Calculated properties

Within PBEsol ΔSCF on r2SCAN geometries, the Ga$_{Hf}$-Ta$_{Hf}$ associate in ordered Hf$_{0.5}$Zr$_{0.5}$O$_2$ [No. 7] (polar orthorhombic phase, Hf and Zr in alternate (001) planes, charge -2, atom: Ta with 7 O at 1.90 to 2.17 Å, part of the defect) (remark: such values missed their lab check, which had only other elements; the frozen core may make Ta's shifts 10 to 20% too large; less sure, as charge may have moved towards the hole) is found to have a Ta 4f core-level shift with respect to Ta_Hf in the +1 charge state of -1.52 eV.
the reaction Rh(EtCp)* + O* → Rh(cyclo[C(CHCH3)CHCHCHCH])* + OH* on Rh(100) was studied in r2SCAN+rVV10//rev-vdW-DF2 (remark: this method puts whole depositions too far uphill; an adsorbate's ring lies on the surface, and has nearly left its metal), where its energy of reaction with all species adsorbed separately equals -0.77 eV.
Within RPBE//rev-vdW-DF2, the reaction Ru(hfac)2(CO)2(g) + 5 H2(g) + 6 O2(g) → Ru(s) + 6 CO2(g) + 6 CO(g) + 12 HF(g) (hfac: hexafluoroacetylacetonate) (remark: this method missed its lab check, putting depositions too far uphill) is found to have a reaction energy (electronic) of -26.63 eV, a Gibbs free energy of reaction at 200 °C and 1 bar partial pressure of each gas of -35.74 eV, a Gibbs free energy of reaction at 300 °C and 1 bar partial pressure of each gas of -37.66 eV and a Gibbs free energy of reaction at 400 °C and 1 bar partial pressure of each gas of -39.56 eV.
Within hybrid DFT (HSE06), the La$_{Zr}$-Ta$_{Zr}$ associate in monoclinic ZrO$_2$ (charge -1, spin 1/2, about C1 symmetry, nucleus: Ta with 7 O at 1.99 to 2.25 Å, part of the defect and with the most spin) (remark: transition-metal guests' couplings missed their lab check; much of the isotropic part may be the PAW potential's error; the PAW potential made test molecules' isotropic parts too large; the orbital term is left out, and may be large; the isotropic part lacks core polarization; in a test radical the isotropic part was over 25% off the all-electron value) is found to have an A$_{iso}$(¹⁸¹Ta) of -435 MHz.
Within r2SCAN + transition-state theory with r2SCAN vibrations, Va$_{W}$ in WSi$_2$ [No. 139] (remark: this method missed its lab check on diffusion in compounds; uses lower magnetic states in which it wasn't relaxed) is found to have a lg D of the migrating defect in the [001] direction (c axis), D in cm² s⁻¹, 300 °C of -67.3.
The Hf$_{Al}$-Sc$_{Al}$ associate in w-AlN (charge -1, spin 1, about Cs symmetry, nucleus: Al with 4 N at 1.87 to 1.92 Å, 4.63 Å from the atom with the most spin) was studied in PBEsol on HSE06 geometries, where its Voronoi atomic spin population ρ equals 0.011 electrons.
the reaction MoO2(acac)2* → MoO2(CH3C(O)CHC(CH2)O)(acac)* + H* on Mo(111) (acac: acetylacetonate) was studied in RPBE//rev-vdW-DF2 (remark: this method puts whole depositions too far uphill), where its energy of reaction with all species adsorbed separately equals -0.53 eV.
Within r2SCAN ΔSCF, the In$_{Ga}$-Zn$_{Ga}$ associate in α-GaN (charge -1, atom: Zn with 4 N at 2.00 to 2.02 Å, part of the defect) (remark: such values missed their lab check, which had only other elements) is found to have a Zn 2p core-level shift with respect to Zn_Ga in the -1 charge state of -0.01 eV, a Zn 2p initial-state CLS vs. Zn_Ga (q = -1) of 0.02 eV and a core-hole screening contribution to the Zn 2p binding-energy shift with respect to substitutional Zn_Ga with charge -1 of -0.03 eV.
Within PBEsol ΔSCF on r2SCAN+rVV10 geometries, a surface Si atom (bonded to 3 Si, and to O of the adsorbate; 2.1 Å below the adsorbate-free surface's top heavy atom) beside reacted MoO2Cl2 (turned into BrCl2MoO2 (with Br from the slab, on Si)) on dimerized Si(100) (2×1) with a monolayer of Br, one on each dimer atom (surface concentration Γ = 0.85 nm⁻²) (remark: its lab check passed, but had no case like this; other products may be lower) is found to have an E$_B$(Si 2p3/2) (adsorbate-free surface E$_{vac}$ = 0, calibrated to one experimental line) of 105.45 eV and a XPS chemical shift of Si 2p3/2 from the substrate component of 0.70 eV.
Within r2SCAN ΔSCF, a Ga atom (with a share of the trapped electrons; neighbours O at 1.85, 2.00 and 2.00 Å; nearest metal In at 2.67 Å; 3.93 Å from the defect) at interstitial H (charge -1; as a hydroxyl; nearest metals Zn at 2.5 Å, Zn at 2.6 Å, Zn at 2.6 Å, Zn at 2.6 Å and In at 2.7 Å) in amorphous In-Ga-Zn-O (In:Ga:Zn = 1:1:2) (remark: not checked against measurements; a learned potential made the glass; it may ionize in a larger cell; metals trap two of the electrons, and in HSE06 such forms are almost never as stable as charge +1; includes a lasting rearrangement of the glass; without the cell's charged background, about 0.2 eV higher per unit of positive charge) is found to have a Ga 2p core-level shift (CLS) from the mean Ga binding energy in the pristine film of -0.58 eV.
Within PBEsol on r2SCAN geometries, a single interstitial Au atom in a-WN (relaxation started from the biggest holes in the network, averaged over sites) (remark: the same calculation in r2SCAN missed its lab check; a learned potential made the glass; an estimate, as the glass settled further at some sites; some hops end in hardly any well; single hops understate the barrier to diffusion) is found to have a solution energy at the saddle point of the lowest-barrier hop, relative to bulk Au of 2.78 eV.
Within DFT (r2SCAN), an In atom (bonded to 5 O; 2.70 Å from the defect) at an O vacancy (charge 0; the missing O was bonded to 3 In and 1 Ga; nearest metals In at 1.8 Å, In at 2.0 Å, Ga at 2.1 Å, In at 2.7 Å and Ga at 3.7 Å) in non-crystalline In-Ga oxide of metal composition In:Ga = 3:1 (remark: such values missed their lab check, which had only other elements; a learned potential made the glass; it may ionize in a larger cell; the sign means little, as η is near 1) is found to have a ¹¹⁵In quadrupolar coupling constant C_Q of -217 MHz and an asymmetry parameter η of the electric field gradient tensor of 0.90.
A Si atom (in Cl5Si2; bonded to 2 Cl and Si, and to 3 O of the surface) of the adsorbed product of the step O-H* + Si2Cl6 → O-Si(SiCl3)Cl2* + HCl (SiCl3 = trichlorosilyl) on (001)-oriented monoclinic HfO$_2$ after surface hydroxylation (7.6 × 10¹⁴ OH/cm² in bridging sites) (surface concentration Γ = 0.95 nm⁻²) was studied in PBEsol ΔSCF on r2SCAN+rVV10 geometries (remark: not checked against measurements; the product may have lower forms), where its Si 2p3/2 core-level shift with respect to Si bound to 3 Cl and another Si in gaseous Si$_2$Cl$_6$ equals -2.03 eV.
An O atom (bonded to C, and to Si of the surface) of intact adsorbed HCOOH on adsorbate-free (100) surface of Si$_{0.5}$Ge$_{0.5}$ with p(2×2)-ordered tilted dimers (surface concentration Γ = 0.82 nm⁻²) was studied in r2SCAN ΔSCF on r2SCAN+rVV10 geometries (remark: not checked against measurements; one random arrangement of the alloy), where its initial-state contribution to the O 1s core-level shift relative to O bonded to C in gas-phase HCOOH equals 2.95 eV.
In-site-doped InSb (F-43m) with 2.3×10²⁰ Sn atoms per cm³ (1.56% of that sublattice) (r2SCAN+rVV10-optimized lattice of the undoped material, ordered uncharged dopants) was studied in DFT (r2SCAN) (remark: not checked against measurements), where its SOC correction to E$_F$ − E$_C$ in a rigid-band model of the pristine host at equal electron density equals -0.123 eV.
iodine transfer from cyclo[CH(SiI$_3$)CHCHCHCH]* to the Si-terminated ZrSi$_2$(021) surface (axes c < a < b), giving cyclo[CH(SiI$_2$)CHCHCHCH]* + I* was studied in harmonic transition-state theory on r2SCAN+rVV10//rev-vdW-DF2 (remark: the same calculation in rev-vdW-DF2 missed its lab check on barriers), where its 200 °C forward rate constant, log10(k/s⁻¹) equals 5.7, its 300 °C forward rate constant, log10(k/s⁻¹) equals 6.9, its 400 °C forward rate constant, log10(k/s⁻¹) equals 7.8, its log10 of the reverse reaction rate per site in s⁻¹ at unit coverages and 300 °C equals -2.5 and its log10 of the reactive sticking coefficient at 300 °C equals 0.0.
Within r2SCAN+rVV10, a free-standing (001) film of 6 cation layers cut from antipolar orthorhombic (Pbca) HfO2 (indexed on a 10.0 × 5.2 × 5.0 Å cell, bare, doped with 2 Y for Hf and 1 O vacancy per 52 Å² cell, dopants in the middle layers) (remark: not checked against measurements) is found to have a mean effective coordination number (ECoN) of Y of 6.8, an average Y–ligand distance in the first coordination shell of 2.276 Å, an average net Bader charge per Y atom of 2.25 e, a min. Y–Y pair distance of 4.02 Å, a min. V_O–Y spacing of 2.14 Å and an average change in the vectors between bonded atoms far from any dopant of 0.15 Å.
A Ga atom (bonded to 4 O at 1.76 to 1.95 Å) in amorphous In-Ga oxide (In:Ga = 2:1) (defect-free, quenched sample 7) was studied in LAK on r2SCAN geometries (remark: such values missed their lab check; a learned potential made the glass), where its ⁷¹Ga quadrupole coupling C_Q (eQV_zz/h) equals -26.9 MHz.
Within DFT (r2SCAN), Cu replacing Si at the coincidence heterointerface of the tetragonal polymorph of WSi$_2$, (110) face, and the Ti-terminated (111) face of TiN (minimum-energy site, areal solute density 1/0.71 nm⁻², commensurate 4:9 surface cells, θ = 0.2°, ε(TiN) = 1.2%, 0.4%) (remark: an idealized interface, with no sites tried inside the TiN) is found to have a shortest Cu–Si interatomic distance involving the solute of 2.47 Å, a shortest Cu–Ti interatomic distance involving the solute of 2.63 Å, a shortest Cu–W interatomic distance involving the solute of 2.67 Å, a q$_{Bader}$ of the Cu solute of -0.42 e, a magnetic moment of the Cu solute (Hirshfeld) of 0.00 μ_B and a Voronoi atomic volume of segregated Cu of 14.1 Å³.
Within rev-vdW-DF2, the band of the bend of OH bonded to Si (mixed with the Si-O stretch of OH bonded to Si; motion of the slab's own bonds; the 3rd highest in wavenumber of 3 such; one mode per cell) at the reacting site after the step O-H* + HfCp(NMe2)3 → O-Hf(C5H5)(NMe2)2* + HNMe2 on (101) surface of α-cristobalite SiO$_2$ with 4.9 Q³ silanols/nm² (1.6 nm² surface cell) (remark: such values missed their lab check in r2SCAN+rVV10; the product may have lower forms) is found to have a vibrational frequency in the harmonic approximation of 977 cm-1.
Within rev-vdW-DF2//r2SCAN+rVV10, the reaction O-Ga(NMe2)2* + H2O → O-Ga(NMe2)(OH)* + HNMe2 (co-reactant's ligand exchange; following O-H* + Ga(NMe2)3 → O-Ga(NMe2)2* + HNMe2; the grafted Ga is bonded to one O and one OH of the surface) on hydroxylated rutile SnO$_2$(110) with 4.7 terminal and 4.7 bridging OH groups per nm² (1.29 nm² supercell) (remark: r2SCAN+rVV10 missed its lab check on barriers; a barrierless path may exist; sensitive to the slab's thickness; the path ends above the lowest product, and the step's own rise may be far lower; the reference surface relaxed to a lower form; the starting surface has a lower form; the surface rearranged as it relaxed) is found to have an effective energy barrier including the desorption step (largest climb from any state to any later state) of 1.81 eV.
Within hybrid DFT (HSE06), an O vacancy near the interface of SiO$_2$ on the polar faces of GaN (6.1 Å into the amorphous SiO2 from interface 1, the Ga face, (0001), of GaN against SiO2, total charge 0, reaction: Si-Si + a free H atom → Si• + H-Si, or a bridge of H) (remark: one path at one site in one model; not checked against measurements) is found to have an energy of the transition state relative to the neutral site alone and a free H atom of 0.07 eV and a product-state energy relative to the neutral site and a H atom in vacuum of -1.95 eV.
Ti_Zr at the prismatic ⟨a⟩ edge dislocation in Zr [No. 194] (dislocation with 1/3⟨11-20⟩ Burgers vector on the (1$\bar{1}$00) slip plane, line sense along [0001], supercell length 10.2 Å per defect along the line) was studied in DFT (PBEsol) (remark: the same calculation in r2SCAN missed its lab check in other metals), where its binding energy to the dislocation (positive = attractive) equals 0.17 eV.
Within RPBE on rescaled r2SCAN geometries, an unsupported (111) film with a thickness of 3.12 nm, made of Al$_2$Au [No. 225] ([10$\bar{1}$] transport at 300 K, 27 atomic layers, two Al-terminated surfaces with an as-cut outer Al–Au interlayer distance of 0.87 Å) (remark: not checked against measurements) is found to have a G$_{ball}$/W of 24.3 G₀/nm, a ballistic electrical conductance divided by cross-section area of 0.594 ×10¹⁵ S/m², a bulk-normalized ballistic conductance per area of 0.851 and a conductivity relative to bulk at the same constant relaxation time of 0.616.